Computed values

According to hybrid DFT (HSE06), the (010) surface plane of Al2Ga3P2Sb3 [Cm, no. 8] (8.3 Å slab) has a valence band maximum below the vacuum level of 5.34 eV.